Simulation summary

When Pd2FeTe2 [Ibam] is calculated with r²SCAN, the μ_0M_s is 0.30 T and the electron spin polarisation at εF is -17 %.
When Ta3CrSr4O12 [Im-3m] is calculated with r2SCAN+U, the μ_0M_s is 0.046 T and the electron spin polarisation at εF is -91 %.
When Ti5Pd6Al [Immm] is calculated with r²SCAN, the μ_0M_s is 0.27 T and the electron spin polarisation at εF is 34 %.
We ran r2SCAN+U+rVV10 on Fe2CrCl8 [Cm] and found that its μ_0M_s is 0.25 T.
When L12 PtPd3 is calculated with r²SCAN, the μ_0M_s is 0.29 T and the electron spin polarisation at εF is -42 %.
When PuCdLi2Cl8 [P2/m] is calculated with r2SCAN+U, the μ_0M_s is 0.16 T.
When CaBiFe2O6 [R3] is calculated with r2SCAN+U, the μ_0M_s is 0.093 T and the electron spin polarisation at εF is 49 %.
We ran r2SCAN+rVV10 on Rb2TlPuCl6 [P21/c] and found that its μ_0M_s is 0.18 T.
We ran r²SCAN on Zn2PdTi3 [P4mm] and found that its μ_0M_s is 0.028 T and its electron spin polarisation at εF is -4 %.
We ran r²SCAN on MnMg8 [I4/mmm] and found that its μ_0M_s is 0.25 T and its electron spin polarisation at εF is -12 %.
When VKRb2F6 [C2/m] is calculated with r2SCAN+U, the μ_0M_s is 0.13 T.
We ran r²SCAN on Pd2LuEu [P4/mmm] and found that its μ_0M_s is 0.96 T and its electron spin polarisation at εF is 28 %.